SrIn$_2$I$_4$ in C2/m
functional: DFT (LDA)
calculated largest energy gap near the Fermi level: 2.052 eV
calculated E$_{LUMO}$ − E$_{HOMO}$: 2.052 eV

NbSn$_2$Te$_3$SSe$_2$ in Cm
functional: HSE06+D3(BJ)
remark: doubtful: it includes the strain energy of another functional's geometry
ΔE$_{mix}$ vs. C2/m NbSn$_2$S$_4$Se$_2$ and C2/m NbSn$_2$Te$_4$Se$_2$: -5.098 meV per atom

ScBi2SbSe6 in Cm, sheet, 1 layer
functional: DFT-r2SCAN
remark: doubtful
VBM depth below vacuum: 5.88 eV

Sc$_2$Ag$_3$ (110) surface in I4/mmm, 7.4 Å slab
functional: DFT (LDA)
calculated bandgap: 0.00 eV

Sr$_2$PtSn$_6$ (0001) surface in P$\bar{3}$m1, 12.0 Å slab
functional: v2-sregTM
remark: doubtful
density of states within about 0.2 eV of the Fermi energy: 0.554 states/eV per atom

TaMo5 in C2/m
functional: DFT-PBEsol
density of states within about 0.4 eV of the Fermi energy: 0.549 states/eV per atom
Voigt–Reuss–Hill shear modulus: 123.8 GPa
VRH-averaged elastic modulus E: 322.1 GPa
VRH Poisson's ratio: 0.302
longitudinal sound speed in the polycrystalline material: 6.105 km s⁻¹
speed of sound (shear waves, polycrystal): 3.254 km s⁻¹

Sc2Ag2C, (11-20) film, about 10 Å thick (on the ordered crystal's own axes)
functional: BEEF-vdW
work function Φ: 3.32 eV

HfTa3C2As2 in P3m1, Sn substituting for As (next to 3 Hf and 3 Ta), 1 in 8
functional: TM
remark: doubtful: the cell isn't fully relaxed
density of states within about 0.4 eV of the Fermi energy: 0.265 states/eV per atom